Relaxed structures from a DFT study of interstitial K at the Frank partial of vacancy type in Si (Fd-3m)

They can include metastable forms and reference structures, such as a clean host or a free molecule. Learned potentials proposed many of the starting structures, and made any amorphous part.

The defect in the dipole's cell (KSi616, net moment 1 μB), relaxed in r2SCAN:
617
Lattice="21.269 -20.057 -2.2998 19.0102 20.057 1.6686 0 0 15.3992" pbc="T T T"
Si 34.034 -6.072 -0.572
Si 34.068 -3.685 -0.593
Si 29.564 -3.07 -0.604
Si 36.282 -2.788 -0.589
Si 36.237 -0.39 -0.568
Si 31.854 -7.071 -0.54
Si 23.026 -11.029 -0.358
Si 29.715 -10.609 -0.445
Si 25.255 -10.158 -0.388
Si 25.291 -7.797 -0.394
Si 20.727 -7.301 -0.357
Si 27.482 -6.794 -0.429
Si 20.725 -4.994 -0.356
Si 27.523 -4.409 -0.432
Si 22.927 -4.219 -0.369
Si 18.597 -1.133 -0.377
Si 18.439 -17.276 -0.311
Si 20.711 -16.52 -0.326
Si 20.74 -14.17 -0.326
Si 22.995 -13.381 -0.35
Si 16.162 -13.334 -0.282
Si 16.186 -10.968 -0.282
Si 18.47 -10.346 -0.32
Si 18.488 -8.027 -0.332
Si 14.018 -6.877 -0.286
Si 14.037 -4.544 -0.325
Si 16.342 -4.167 -0.344
Si 22.739 -1.94 -0.313
Si 24.836 -1.096 -0.283
Si 11.757 -9.705 -0.184
Si 11.728 -7.319 -0.154
Si 24.622 1.169 -0.247
Si 26.832 1.565 -0.211
Si 7.357 -6.043 -0.076
Si 7.394 -3.628 -0.032
Si 9.664 -2.882 -0.039
Si 0.585 0.397 0.044
Si 2.829 -0.377 0.059
Si 7.319 0.441 0.143
Si 9.551 -0.347 0.248
Si 29.859 0.634 1.125
Si 30.784 -3.807 1.291
Si 13.18 -1.368 1.276
Si 39.72 -0.376 1.324
Si 37.477 0.396 1.32
Si 30.475 3.022 1.33
Si 30.718 -6.301 1.399
Si 33.014 -2.901 1.363
Si 15.458 -1.138 1.43
Si 32.821 3.614 1.398
Si 32.891 6.051 1.431
Si 26.368 -13.265 1.543
Si 26.393 -10.893 1.528
Si 28.576 -9.898 1.484
Si 28.615 -7.514 1.481
Si 24.125 -7.13 1.535
Si 24.143 -4.79 1.546
Si 26.345 -3.82 1.508
Si 33.138 -0.523 1.51
Si 15.426 1.126 1.529
Si 28.539 7.386 1.486
Si 28.514 9.766 1.523
Si 21.863 -17.285 1.597
Si 24.12 -16.489 1.583
Si 17.318 -14.122 1.631
Si 24.138 -14.129 1.571
Si 19.595 -13.419 1.603
Si 19.621 -11.079 1.599
Si 21.876 -10.311 1.57
Si 21.896 -7.975 1.561
Si 15.108 -7.744 1.633
Si 17.397 -7.237 1.596
Si 17.42 -4.94 1.582
Si 19.638 -4.222 1.572
Si 12.967 -3.654 1.599
Si 19.61 -1.916 1.559
Si 26.15 -1.484 1.594
Si 21.752 -1.139 1.61
Si 17.531 1.952 1.596
Si 23.929 4.209 1.637
Si 26.228 4.613 1.625
Si 26.249 6.941 1.606
Si 21.778 8.05 1.648
Si 24.075 10.994 1.618
Si 24.093 13.353 1.634
Si 12.837 -10.633 1.723
Si 15.11 -10.087 1.65
Si 27.609 0.476 1.678
Si 21.675 1.162 1.667
Si 23.811 1.939 1.741
Si 17.352 4.23 1.676
Si 12.77 4.42 1.74
Si 19.549 5.011 1.659
Si 19.542 7.318 1.674
Si 14.988 7.807 1.717
Si 15.022 10.166 1.724
Si 21.796 10.368 1.653
Si 17.248 11.045 1.693
Si 17.281 13.397 1.699
Si 19.535 14.192 1.676
Si 19.569 16.542 1.688
Si 21.841 17.297 1.675
Si 8.411 -6.984 1.833
Si 10.657 -6.362 1.796
Si 10.663 -3.946 1.844
Si 12.799 6.797 1.758
Si 10.563 10.586 1.773
Si 3.979 -3.544 1.924
Si 6.25 -2.796 1.91
Si 10.691 3.145 1.938
Si 6.23 3.659 1.943
Si 6.239 6.051 1.916
Si 8.417 7.048 1.881
Si 6.2 -0.384 2.041
Si 3.965 0.411 1.996
Si 3.995 2.803 1.957
Si 10.565 0.68 2.228
Si 31.115 -0.51 2.667
Si 12.603 -0.12 3.142
Si 31.879 -7.068 3.314
Si 34.059 -6.073 3.301
Si 29.713 -4.393 3.259
Si 34.094 -3.687 3.293
Si 36.324 -2.794 3.272
Si 36.489 -0.407 3.299
Si 34.311 0.383 3.326
Si 34.035 2.797 3.302
Si 36.298 3.569 3.286
Si 29.717 -10.601 3.409
Si 27.387 -6.985 3.418
Si 27.38 -4.669 3.425
Si 16.453 -1.9 3.375
Si 14.215 1.584 3.446
Si 29.612 4.048 3.35
Si 29.615 6.446 3.395
Si 31.868 7.037 3.366
Si 18.447 -17.277 3.541
Si 20.713 -16.526 3.526
Si 20.733 -14.181 3.525
Si 22.984 -13.405 3.501
Si 23 -11.064 3.492
Si 18.488 -10.329 3.53
Si 25.222 -10.23 3.461
Si 18.504 -8.011 3.518
Si 25.213 -7.897 3.46
Si 20.743 -7.286 3.494
Si 20.739 -4.979 3.491
Si 14.037 -4.545 3.524
Si 16.343 -4.168 3.506
Si 22.943 -4.2 3.475
Si 22.809 -1.916 3.515
Si 18.594 -1.133 3.472
Si 24.931 -1.088 3.549
Si 18.53 1.166 3.526
Si 25.164 7.797 3.539
Si 25.165 10.138 3.535
Si 27.439 10.689 3.467
Si 16.2 -13.302 3.565
Si 16.208 -10.943 3.567
Si 14.019 -6.877 3.563
Si 20.667 1.944 3.581
Si 27.315 3.736 3.555
Si 13.968 3.869 3.64
Si 20.642 4.25 3.579
Si 16.155 4.822 3.61
Si 22.857 4.975 3.567
Si 16.154 7.149 3.633
Si 22.878 7.274 3.569
Si 18.378 8.001 3.604
Si 18.399 10.333 3.613
Si 20.651 11.107 3.584
Si 20.681 13.446 3.595
Si 16.137 14.137 3.628
Si 22.957 14.151 3.567
Si 16.168 16.5 3.629
Si 18.422 17.305 3.616
Si 11.759 -9.705 3.665
Si 11.729 -7.319 3.696
K 28.601 -1.709 3.662
Si 24.885 1.175 3.651
Si 11.663 7.49 3.695
Si 11.703 9.877 3.692
Si 13.881 10.884 3.656
Si 13.912 13.259 3.653
Si 7.356 -6.042 3.774
Si 7.393 -3.626 3.817
Si 9.663 -2.881 3.81
Si 27.172 1.433 3.779
Si 9.558 6.321 3.807
Si 2.829 -0.374 3.91
Si 0.584 0.396 3.897
Si 7.365 2.877 3.872
Si 9.545 3.892 3.857
Si 7.314 0.443 3.991
Si 9.546 -0.346 4.096
Si 31.041 0.506 4.85
Si 13.176 -1.368 5.123
Si 32.952 -2.864 5.191
Si 33.165 -0.426 5.209
Si 39.775 -0.377 5.217
Si 37.557 0.399 5.23
Si 30.666 2.976 5.224
Si 32.927 3.687 5.24
Si 28.578 -9.904 5.349
Si 28.613 -7.523 5.339
Si 30.765 -6.414 5.286
Si 30.814 -4.006 5.269
Si 15.453 -1.135 5.276
Si 32.941 6.099 5.273
Si 28.546 7.385 5.342
Si 24.122 -16.488 5.438
Si 24.139 -14.128 5.425
Si 26.369 -13.265 5.4
Si 26.393 -10.894 5.385
Si 21.874 -10.315 5.424
Si 21.888 -7.981 5.421
Si 17.4 -7.236 5.446
Si 24.114 -7.146 5.395
Si 17.423 -4.938 5.43
Si 24.12 -4.813 5.396
Si 19.643 -4.22 5.419
Si 26.311 -3.865 5.385
Si 12.966 -3.654 5.447
Si 19.631 -1.915 5.392
Si 21.779 -1.141 5.436
Si 15.419 1.129 5.377
Si 17.524 1.954 5.443
Si 28.517 9.766 5.375
Si 21.866 -17.284 5.452
Si 17.325 -14.113 5.485
Si 19.6 -13.417 5.457
Si 19.622 -11.078 5.453
Si 15.112 -10.086 5.5
Si 15.11 -7.743 5.483
Si 26.063 -1.546 5.537
Si 21.718 1.159 5.492
Si 17.349 4.232 5.523
Si 23.939 4.201 5.487
Si 26.237 4.6 5.479
Si 19.547 5.014 5.507
Si 26.258 6.932 5.454
Si 19.539 7.321 5.523
Si 21.775 8.052 5.497
Si 21.794 10.37 5.502
Si 17.247 11.047 5.543
Si 24.074 10.996 5.468
Si 24.091 13.356 5.483
Si 19.535 14.194 5.525
Si 19.57 16.544 5.539
Si 21.842 17.3 5.525
Si 12.838 -10.634 5.573
Si 10.657 -6.362 5.645
Si 23.866 1.926 5.562
Si 12.767 4.421 5.589
Si 12.797 6.797 5.608
Si 14.985 7.808 5.566
Si 15.02 10.166 5.575
Si 10.574 10.59 5.627
Si 17.28 13.398 5.55
Si 8.411 -6.983 5.682
Si 10.662 -3.945 5.693
Si 8.418 7.053 5.734
Si 3.979 -3.54 5.775
Si 6.249 -2.793 5.76
Si 27.698 0.209 5.83
Si 3.995 2.804 5.81
Si 10.688 3.145 5.788
Si 6.23 3.661 5.796
Si 6.24 6.054 5.768
Si 6.199 -0.382 5.892
Si 3.964 0.412 5.85
Si 10.559 0.68 6.076
Si 29.807 -0.593 6.633
Si 12.596 -0.124 6.99
Si 34.046 -6.066 7.146
Si 34.063 -3.667 7.119
Si 29.595 -3.108 7.07
Si 36.301 -2.793 7.115
Si 36.404 -0.398 7.132
Si 34.201 0.422 7.135
Si 36.318 3.58 7.143
Si 31.888 -7.121 7.21
Si 16.459 -1.898 7.214
Si 34.055 2.835 7.161
Si 29.637 4.015 7.178
Si 29.621 6.427 7.24
Si 31.872 7.035 7.211
Si 23.026 -11.03 7.345
Si 29.715 -10.614 7.271
Si 25.255 -10.161 7.313
Si 25.288 -7.801 7.31
Si 20.73 -7.296 7.349
Si 27.48 -6.8 7.267
Si 20.727 -4.989 7.344
Si 27.521 -4.415 7.279
Si 22.929 -4.215 7.331
Si 18.603 -1.133 7.305
Si 14.203 1.584 7.291
Si 27.439 10.69 7.316
Si 18.447 -17.272 7.398
Si 20.717 -16.519 7.38
Si 20.742 -14.169 7.379
Si 22.997 -13.382 7.353
Si 16.185 -13.316 7.416
Si 16.197 -10.954 7.419
Si 18.478 -10.338 7.382
Si 18.492 -8.02 7.371
Si 14.019 -6.876 7.413
Si 14.038 -4.543 7.373
Si 16.344 -4.166 7.354
Si 22.75 -1.934 7.379
Si 18.544 1.166 7.358
Si 20.686 1.943 7.404
Si 27.328 3.716 7.396
Si 20.642 4.249 7.423
Si 22.856 4.974 7.41
Si 22.879 7.273 7.413
Si 25.165 7.795 7.382
Si 25.166 10.137 7.382
Si 20.649 11.111 7.431
Si 20.68 13.448 7.444
Si 22.956 14.156 7.416
Si 11.758 -9.705 7.514
Si 11.729 -7.318 7.545
Si 24.853 -1.101 7.454
Si 24.835 1.168 7.523
Si 13.965 3.87 7.488
Si 16.151 4.824 7.458
Si 16.15 7.151 7.482
Si 11.664 7.487 7.549
Si 18.374 8.004 7.452
Si 18.397 10.335 7.462
Si 13.886 10.874 7.515
Si 13.922 13.245 7.52
Si 16.146 14.132 7.489
Si 16.182 16.494 7.494
Si 18.435 17.304 7.477
Si 7.355 -6.037 7.621
Si 11.704 9.874 7.552
Si 7.393 -3.623 7.667
Si 9.663 -2.88 7.66
Si 27.111 1.425 7.702
Si 7.364 2.877 7.725
Si 9.546 3.891 7.708
Si 9.557 6.321 7.66
Si 2.85 -0.376 7.779
Si 0.616 0.398 7.777
Si 7.312 0.443 7.845
Si 9.547 -0.345 7.949
Si 30.764 0.385 8.719
Si 30.739 -3.866 9.015
Si 32.926 -2.86 9.033
Si 13.182 -1.369 8.971
Si 32.992 -0.418 8.963
Si 30.722 -6.312 9.085
Si 15.462 -1.136 9.12
Si 39.736 -0.377 9.059
Si 37.499 0.4 9.063
Si 30.625 2.926 9.055
Si 32.895 3.668 9.09
Si 32.919 6.086 9.124
Si 26.368 -13.254 9.248
Si 26.396 -10.877 9.234
Si 28.576 -9.878 9.193
Si 28.616 -7.485 9.184
Si 24.123 -7.135 9.24
Si 24.126 -4.806 9.246
Si 26.316 -3.853 9.221
Si 19.596 -1.919 9.247
Si 15.416 1.128 9.212
Si 28.546 7.379 9.184
Si 28.516 9.763 9.222
Si 21.861 -17.283 9.305
Si 24.119 -16.485 9.289
Si 17.314 -14.121 9.335
Si 24.14 -14.123 9.276
Si 19.592 -13.42 9.306
Si 19.62 -11.081 9.302
Si 21.875 -10.313 9.273
Si 21.895 -7.981 9.267
Si 15.103 -7.748 9.334
Si 17.392 -7.24 9.297
Si 17.416 -4.943 9.28
Si 19.634 -4.224 9.271
Si 12.967 -3.654 9.297
Si 21.734 -1.144 9.295
Si 21.679 1.157 9.341
Si 17.518 1.953 9.269
Si 23.934 4.205 9.331
Si 26.238 4.597 9.313
Si 19.542 5.015 9.349
Si 26.255 6.93 9.296
Si 21.771 8.055 9.338
Si 21.792 10.373 9.347
Si 24.071 11.003 9.31
Si 24.09 13.361 9.33
Si 12.83 -10.638 9.423
Si 15.105 -10.092 9.35
Si 26.07 -1.563 9.373
Si 23.816 1.933 9.418
Si 17.347 4.231 9.368
Si 12.77 4.42 9.442
Si 19.536 7.322 9.367
Si 14.988 7.804 9.421
Si 15.024 10.161 9.433
Si 17.25 11.043 9.398
Si 17.286 13.394 9.408
Si 19.539 14.191 9.381
Si 19.575 16.54 9.397
Si 21.846 17.299 9.382
Si 8.41 -6.977 9.528
Si 10.657 -6.361 9.494
Si 10.664 -3.944 9.542
Si 12.799 6.797 9.463
Si 10.578 10.552 9.504
Si 3.983 -3.544 9.629
Si 6.252 -2.794 9.613
Si 10.691 3.145 9.639
Si 6.23 3.659 9.65
Si 6.239 6.05 9.623
Si 8.418 7.044 9.591
Si 27.682 0.148 9.665
Si 3.971 0.411 9.715
Si 3.995 2.803 9.664
Si 6.205 -0.383 9.752
Si 10.569 0.68 9.927
Si 29.722 -0.639 10.597
Si 12.609 -0.122 10.84
Si 29.595 -3.116 10.936
Si 34.067 0.409 10.942
Si 31.854 -7.035 11.019
Si 34.035 -6.042 10.988
Si 34.043 -3.643 10.973
Si 36.281 -2.784 10.962
Si 36.311 -0.388 10.954
Si 34.022 2.827 11.009
Si 36.295 3.571 10.993
Si 29.61 3.993 11.018
Si 29.714 -10.593 11.112
Si 27.48 -6.785 11.119
Si 27.516 -4.402 11.125
Si 16.449 -1.901 11.07
Si 14.223 1.581 11.143
Si 29.612 6.415 11.081
Si 31.86 7.031 11.062
Si 18.423 -17.277 11.249
Si 20.702 -16.523 11.23
Si 20.734 -14.172 11.228
Si 22.992 -13.382 11.202
Si 23.025 -11.029 11.193
Si 18.476 -10.34 11.231
Si 25.254 -10.155 11.162
Si 18.493 -8.022 11.219
Si 25.29 -7.795 11.158
Si 20.732 -7.298 11.195
Si 20.727 -4.992 11.193
Si 14.035 -4.546 11.224
Si 16.34 -4.169 11.205
Si 22.927 -4.214 11.179
Si 22.729 -1.935 11.224
Si 18.589 -1.134 11.166
Si 18.499 1.164 11.199
Si 20.628 1.946 11.235
Si 27.3 3.71 11.235
Si 22.842 4.985 11.248
Si 25.153 7.812 11.213
Si 25.161 10.149 11.222
Si 27.436 10.699 11.157
Si 16.177 -13.32 11.267
Si 16.193 -10.957 11.268
Si 14.015 -6.879 11.263
Si 24.828 -1.105 11.269
Si 13.97 3.864 11.339
Si 20.63 4.252 11.267
Si 16.157 4.817 11.309
Si 16.157 7.143 11.333
Si 22.869 7.282 11.256
Si 18.38 7.998 11.304
Si 18.401 10.33 11.315
Si 20.652 11.106 11.284
Si 20.683 13.444 11.298
Si 16.14 14.137 11.338
Si 22.959 14.152 11.269
Si 16.164 16.5 11.34
Si 18.422 17.304 11.325
Si 11.754 -9.707 11.365
Si 11.726 -7.32 11.395
Si 24.793 1.162 11.358
Si 11.67 7.477 11.41
Si 11.713 9.86 11.419
Si 13.884 10.881 11.365
Si 13.914 13.259 11.367
Si 7.358 -6.041 11.473
Si 7.396 -3.627 11.518
Si 9.666 -2.882 11.51
Si 27.064 1.42 11.503
Si 9.561 6.317 11.514
Si 2.825 -0.376 11.628
Si 0.577 0.397 11.625
Si 7.368 2.876 11.576
Si 9.549 3.889 11.561
Si 7.324 0.442 11.696
Si 9.556 -0.347 11.799
Si 30.7 0.402 12.621
Si 13.181 -1.368 12.825
Si 32.927 -0.415 12.844
Si 30.716 -6.3 12.947
Si 30.726 -3.856 12.892
Si 32.911 -2.857 12.904
Si 39.679 -0.374 12.904
Si 37.412 0.394 12.911
Si 30.594 2.943 12.913
Si 32.872 3.667 12.942
Si 28.577 -9.875 13.041
Si 28.616 -7.482 13.032
Si 15.459 -1.137 12.978
Si 32.909 6.085 12.976
Si 28.529 7.399 13.013
Si 21.862 -17.283 13.147
Si 24.12 -16.484 13.134
Si 24.141 -14.122 13.122
Si 26.369 -13.252 13.095
Si 26.397 -10.875 13.081
Si 21.873 -10.314 13.122
Si 21.895 -7.981 13.115
Si 17.391 -7.242 13.145
Si 24.123 -7.132 13.088
Si 17.416 -4.945 13.131
Si 24.126 -4.803 13.095
Si 19.634 -4.227 13.12
Si 26.313 -3.84 13.07
Si 12.967 -3.653 13.148
Si 19.6 -1.921 13.102
Si 15.427 1.128 13.076
Si 17.532 1.951 13.141
Si 26.2 4.644 13.124
Si 26.236 6.963 13.126
Si 28.509 9.774 13.061
Si 17.305 -14.126 13.187
Si 19.586 -13.423 13.156
Si 19.617 -11.084 13.151
Si 15.103 -10.093 13.2
Si 15.103 -7.749 13.183
Si 26.031 -1.55 13.193
Si 21.739 -1.144 13.152
Si 21.605 1.155 13.166
Si 23.718 1.949 13.208
Si 17.351 4.228 13.223
Si 23.907 4.216 13.169
Si 19.547 5.011 13.205
Si 19.541 7.317 13.222
Si 21.776 8.051 13.194
Si 21.795 10.368 13.201
Si 17.251 11.044 13.247
Si 24.075 10.995 13.165
Si 24.094 13.354 13.183
Si 19.537 14.192 13.23
Si 19.57 16.542 13.244
Si 21.842 17.298 13.23
Si 12.83 -10.642 13.274
Si 10.657 -6.363 13.345
Si 12.775 4.41 13.293
Si 12.807 6.783 13.315
Si 14.992 7.8 13.268
Si 15.027 10.158 13.277
Si 10.562 10.608 13.332
Si 17.283 13.397 13.257
Si 8.411 -6.984 13.381
Si 10.664 -3.946 13.393
Si 8.418 7.058 13.436
Si 3.981 -3.546 13.475
Si 6.252 -2.796 13.461
Si 27.597 0.19 13.476
Si 3.998 2.805 13.511
Si 10.694 3.14 13.49
Si 6.232 3.664 13.496
Si 6.241 6.058 13.47
Si 6.206 -0.385 13.593
Si 3.973 0.412 13.552
Si 10.569 0.678 13.779
Si 29.601 -0.581 14.464
Si 12.607 -0.123 14.694
Si 36.279 3.566 14.847
Si 29.559 4.071 14.838
Si 16.455 -1.898 14.924
Si 33.96 0.418 14.855
Si 33.994 2.828 14.867
Si 29.589 6.461 14.912
Si 31.852 7.025 14.916
Si 14.221 1.579 14.998
Si 27.25 3.809 15.044
Si 27.438 10.689 15.013
Si 18.532 1.167 15.073
Si 20.671 1.943 15.123
Si 20.638 4.249 15.126
Si 22.851 4.978 15.111
Si 22.876 7.276 15.115
Si 25.162 7.797 15.08
Si 25.164 10.137 15.082
Si 20.653 11.105 15.134
Si 20.683 13.443 15.146
Si 22.959 14.15 15.118
Si 13.973 3.862 15.193
Si 16.158 4.819 15.161
Si 16.157 7.145 15.184
Si 11.666 7.488 15.243
Si 18.381 7.998 15.154
Si 11.703 9.877 15.243
Si 18.402 10.33 15.164
Si 13.882 10.879 15.203
Si 13.908 13.253 15.202
Si 16.132 14.141 15.182
Si 16.16 16.508 15.183
Si 18.416 17.305 15.17
Si 7.368 2.876 15.422
Si 9.548 3.89 15.406
Si 9.561 6.319 15.355
